orthorhombic B2RhW2 (Immm, no. 71)
functional: r²SCAN
imaginary dielectric function ε2 (interband only) at 0.5 eV: 45
imaginary dielectric function ε2 (interband only) at 0.75 eV: 40
imaginary dielectric function ε2 (interband only) at 1 eV: 44
imaginary dielectric function ε2 (interband only) at 1.25 eV: 38
imaginary dielectric function ε2 (interband only) at 1.5 eV: 29
imaginary dielectric function ε2 (interband only) at 2 eV: 32

orthorhombic B4CrFe2 (Immm, no. 71)
functional: r²SCAN
imaginary dielectric function ε2 (interband only) at 3 eV: 14
imaginary dielectric function ε2 (interband only) at 5 eV: 11

monoclinic Au2Cu3 (C2/m, no. 12)
functional: r²SCAN
imaginary dielectric function ε2 (interband only) at 0.5 eV: 67
imaginary dielectric function ε2 (interband only) at 0.75 eV: 29
imaginary dielectric function ε2 (interband only) at 1 eV: 10
imaginary dielectric function ε2 (interband only) at 1.25 eV: 4.8
imaginary dielectric function ε2 (interband only) at 1.5 eV: 2.8
imaginary dielectric function ε2 (interband only) at 2 eV: 8.4

orthorhombic Al2Ir (Cmcm, no. 63)
functional: r²SCAN
imaginary dielectric function ε2 (interband only) at 0.5 eV: 20
imaginary dielectric function ε2 (interband only) at 0.75 eV: 18
imaginary dielectric function ε2 (interband only) at 1 eV: 11
imaginary dielectric function ε2 (interband only) at 1.25 eV: 12
imaginary dielectric function ε2 (interband only) at 1.5 eV: 9.4
imaginary dielectric function ε2 (interband only) at 2 eV: 7.1

ScCo2SiB (I4mm)
functional: r²SCAN
imaginary dielectric function ε2 (interband only) at 3 eV: 12
imaginary dielectric function ε2 (interband only) at 5 eV: 7.2

orthorhombic BIr2Mg2 (Immm, no. 71)
functional: r²SCAN
imaginary dielectric function ε2 (interband only) at 0.5 eV: 10
imaginary dielectric function ε2 (interband only) at 0.75 eV: 16
imaginary dielectric function ε2 (interband only) at 1 eV: 13
imaginary dielectric function ε2 (interband only) at 1.25 eV: 11
imaginary dielectric function ε2 (interband only) at 1.5 eV: 9.8
imaginary dielectric function ε2 (interband only) at 2 eV: 7.9

orthorhombic Ge2La3Ni3 (Cmcm, no. 63)
functional: r²SCAN
imaginary dielectric function ε2 (interband only) at 0.5 eV: 61
imaginary dielectric function ε2 (interband only) at 0.75 eV: 54
imaginary dielectric function ε2 (interband only) at 1 eV: 32
imaginary dielectric function ε2 (interband only) at 1.25 eV: 28
imaginary dielectric function ε2 (interband only) at 1.5 eV: 22
imaginary dielectric function ε2 (interband only) at 2 eV: 17

cubic Pb3Th (Pm-3m, no. 221)
functional: r²SCAN
imaginary dielectric function ε2 (interband only) at 0.5 eV: 86
imaginary dielectric function ε2 (interband only) at 0.75 eV: 33
imaginary dielectric function ε2 (interband only) at 1 eV: 17
imaginary dielectric function ε2 (interband only) at 1.25 eV: 18
imaginary dielectric function ε2 (interband only) at 1.5 eV: 21
imaginary dielectric function ε2 (interband only) at 2 eV: 27

Sc2PtAl3 (R-3m)
functional: r²SCAN
imaginary dielectric function ε2 (interband only) at 3 eV: 8.7
imaginary dielectric function ε2 (interband only) at 5 eV: 13

monoclinic As4Mg3Ni7 (C2/m, no. 12)
functional: r²SCAN
imaginary dielectric function ε2 (interband only) at 3 eV: 12
imaginary dielectric function ε2 (interband only) at 5 eV: 7.1

tetragonal InP2Pd7 (I4/mmm, no. 139)
functional: r²SCAN
imaginary dielectric function ε2 (interband only) at 0.5 eV: 46
imaginary dielectric function ε2 (interband only) at 0.75 eV: 30
imaginary dielectric function ε2 (interband only) at 1 eV: 28
imaginary dielectric function ε2 (interband only) at 1.25 eV: 39
imaginary dielectric function ε2 (interband only) at 1.5 eV: 30
imaginary dielectric function ε2 (interband only) at 2 eV: 20

monoclinic BIrRh (P21/m, no. 11)
functional: r²SCAN
imaginary dielectric function ε2 (interband only) at 0.5 eV: 73
imaginary dielectric function ε2 (interband only) at 0.75 eV: 46
imaginary dielectric function ε2 (interband only) at 1 eV: 35
imaginary dielectric function ε2 (interband only) at 1.25 eV: 32
imaginary dielectric function ε2 (interband only) at 1.5 eV: 29
imaginary dielectric function ε2 (interband only) at 2 eV: 22

monoclinic BaBiPt2Sn (P21/m, no. 11)
functional: r2SCAN+rVV10
imaginary dielectric function ε2 (interband only) at 0.5 eV: 39
imaginary dielectric function ε2 (interband only) at 0.75 eV: 31
imaginary dielectric function ε2 (interband only) at 1 eV: 25
imaginary dielectric function ε2 (interband only) at 1.25 eV: 21
imaginary dielectric function ε2 (interband only) at 1.5 eV: 21
imaginary dielectric function ε2 (interband only) at 2 eV: 12

tetragonal FeGe3La (I4mm, no. 107)
functional: r²SCAN
imaginary dielectric function ε2 (interband only) at 3 eV: 15
imaginary dielectric function ε2 (interband only) at 5 eV: 11

tetragonal Ba2CuGa4Zn3 (P-4m2, no. 115)
functional: r²SCAN
imaginary dielectric function ε2 (interband only) at 0.5 eV: 46
imaginary dielectric function ε2 (interband only) at 0.75 eV: 27
imaginary dielectric function ε2 (interband only) at 1 eV: 21
imaginary dielectric function ε2 (interband only) at 1.25 eV: 29
imaginary dielectric function ε2 (interband only) at 1.5 eV: 25
imaginary dielectric function ε2 (interband only) at 2 eV: 14

tetragonal InPt5Zn4 (P4/mmm, no. 123)
functional: r²SCAN
imaginary dielectric function ε2 (interband only) at 0.5 eV: 41
imaginary dielectric function ε2 (interband only) at 0.75 eV: 23
imaginary dielectric function ε2 (interband only) at 1 eV: 20
imaginary dielectric function ε2 (interband only) at 1.25 eV: 16
imaginary dielectric function ε2 (interband only) at 1.5 eV: 13
imaginary dielectric function ε2 (interband only) at 2 eV: 12

tetragonal Co2Ni4Zr (I4/mmm, no. 139)
functional: r²SCAN
imaginary dielectric function ε2 (interband only) at 3 eV: 17
imaginary dielectric function ε2 (interband only) at 5 eV: 7.1

Ag3Zn3Ga2 (C2/m)
functional: r²SCAN
imaginary dielectric function ε2 (interband only) at 0.5 eV: 77
imaginary dielectric function ε2 (interband only) at 0.75 eV: 73
imaginary dielectric function ε2 (interband only) at 1 eV: 53
imaginary dielectric function ε2 (interband only) at 1.25 eV: 38
imaginary dielectric function ε2 (interband only) at 1.5 eV: 28
imaginary dielectric function ε2 (interband only) at 2 eV: 20

Y4ZnIn (P4/mmm)
functional: r²SCAN
imaginary dielectric function ε2 (interband only) at 3 eV: 13
imaginary dielectric function ε2 (interband only) at 5 eV: 5.2

tetragonal NiRh2W (I4/mmm, no. 139)
functional: r²SCAN
imaginary dielectric function ε2 (interband only) at 3 eV: 40
imaginary dielectric function ε2 (interband only) at 5 eV: 8.2

cubic CuInIrMg (F-43m, no. 216)
functional: r²SCAN
imaginary dielectric function ε2 (interband only) at 0.5 eV: 29
imaginary dielectric function ε2 (interband only) at 0.75 eV: 57
imaginary dielectric function ε2 (interband only) at 1 eV: 29
imaginary dielectric function ε2 (interband only) at 1.25 eV: 12
imaginary dielectric function ε2 (interband only) at 1.5 eV: 8.8
imaginary dielectric function ε2 (interband only) at 2 eV: 9.0

monoclinic AgBa2O6Tl2 (C2/m, no. 12)
functional: r²SCAN
imaginary dielectric function ε2 (interband only) at 0.5 eV: 1.0
imaginary dielectric function ε2 (interband only) at 0.75 eV: 1.7
imaginary dielectric function ε2 (interband only) at 1 eV: 2.8
imaginary dielectric function ε2 (interband only) at 1.25 eV: 1.7
imaginary dielectric function ε2 (interband only) at 1.5 eV: 0.74
imaginary dielectric function ε2 (interband only) at 2 eV: 0.66

rhombohedral Hf2In2Ir3 (R-3m, no. 166)
functional: r²SCAN
imaginary dielectric function ε2 (interband only) at 0.5 eV: 23
imaginary dielectric function ε2 (interband only) at 0.75 eV: 22
imaginary dielectric function ε2 (interband only) at 1 eV: 24
imaginary dielectric function ε2 (interband only) at 1.25 eV: 22
imaginary dielectric function ε2 (interband only) at 1.5 eV: 19
imaginary dielectric function ε2 (interband only) at 2 eV: 16

tetragonal Al3GaSr2Zn4 (P-4m2, no. 115)
functional: r²SCAN
imaginary dielectric function ε2 (interband only) at 0.5 eV: 33
imaginary dielectric function ε2 (interband only) at 0.75 eV: 25
imaginary dielectric function ε2 (interband only) at 1 eV: 16
imaginary dielectric function ε2 (interband only) at 1.25 eV: 16
imaginary dielectric function ε2 (interband only) at 1.5 eV: 17
imaginary dielectric function ε2 (interband only) at 2 eV: 20

monoclinic Ga5Pt2Sr5 (C2/m, no. 12)
functional: r²SCAN
imaginary dielectric function ε2 (interband only) at 3 eV: 4.9
imaginary dielectric function ε2 (interband only) at 5 eV: 3.4

tetragonal GaPtRuTi (I-4m2, no. 119)
functional: r²SCAN
imaginary dielectric function ε2 (interband only) at 0.5 eV: 2.3
imaginary dielectric function ε2 (interband only) at 0.75 eV: 4.5
imaginary dielectric function ε2 (interband only) at 1 eV: 9.8
imaginary dielectric function ε2 (interband only) at 1.25 eV: 15
imaginary dielectric function ε2 (interband only) at 1.5 eV: 16
imaginary dielectric function ε2 (interband only) at 2 eV: 24

tetragonal Ca5InPd4 (P4/mmm, no. 123)
functional: r²SCAN
imaginary dielectric function ε2 (interband only) at 3 eV: 4.5
imaginary dielectric function ε2 (interband only) at 5 eV: 3.9

tetragonal AlCoGaIr (P4mm, no. 99)
functional: r²SCAN
imaginary dielectric function ε2 (interband only) at 0.5 eV: 34
imaginary dielectric function ε2 (interband only) at 0.75 eV: 27
imaginary dielectric function ε2 (interband only) at 1 eV: 17
imaginary dielectric function ε2 (interband only) at 1.25 eV: 18
imaginary dielectric function ε2 (interband only) at 1.5 eV: 19
imaginary dielectric function ε2 (interband only) at 2 eV: 14

orthorhombic Al4CoSc (Cmcm, no. 63)
functional: r²SCAN
imaginary dielectric function ε2 (interband only) at 0.5 eV: 48
imaginary dielectric function ε2 (interband only) at 0.75 eV: 46
imaginary dielectric function ε2 (interband only) at 1 eV: 37
imaginary dielectric function ε2 (interband only) at 1.25 eV: 31
imaginary dielectric function ε2 (interband only) at 1.5 eV: 29
imaginary dielectric function ε2 (interband only) at 2 eV: 25

hexagonal GeN2PTi4 (P-6m2, no. 187)
functional: r²SCAN
imaginary dielectric function ε2 (interband only) at 3 eV: 14
imaginary dielectric function ε2 (interband only) at 5 eV: 9.2

orthorhombic GaMg5Pt6 (Immm, no. 71)
functional: r²SCAN
imaginary dielectric function ε2 (interband only) at 0.5 eV: 41
imaginary dielectric function ε2 (interband only) at 0.75 eV: 21
imaginary dielectric function ε2 (interband only) at 1 eV: 21
imaginary dielectric function ε2 (interband only) at 1.25 eV: 19
imaginary dielectric function ε2 (interband only) at 1.5 eV: 18
imaginary dielectric function ε2 (interband only) at 2 eV: 16

Hf3MnIr2 (P4/mmm)
functional: r²SCAN
imaginary dielectric function ε2 (interband only) at 0.5 eV: 21
imaginary dielectric function ε2 (interband only) at 0.75 eV: 21
imaginary dielectric function ε2 (interband only) at 1 eV: 18
imaginary dielectric function ε2 (interband only) at 1.25 eV: 19
imaginary dielectric function ε2 (interband only) at 1.5 eV: 20
imaginary dielectric function ε2 (interband only) at 2 eV: 19